Compound & System & Theory & Height above the adsorbate-free surface's top heavy atom [Å] \\
\hline
bare (-111) surface of monoclinic HfO2 & Cl atom (bonded to Mo, and to Hf of the surface; Cl-Mo 2.60 Å, Cl-surface Hf 2.65 Å) of intact adsorbed MoOCl4, adsorption density 0.76 nm⁻² & r²SCAN+rVV10 & 1.3 \\